First-principles data

r2SCAN run on an extra Tl atom in fluorosilicate glass (SiOF) with 7% F, charge +1, mean over cells' lowest sites (remark: this method missed its lab check; the glass is a bond-switching model) finished: distance from Tl to its nearest atom = 2.81 Å